Ca6GeO8 (Fm-3m), same cell size and shape as Sr6GeO8 by DD-r2SCANH -> calculated electronic band gap 4.58 eV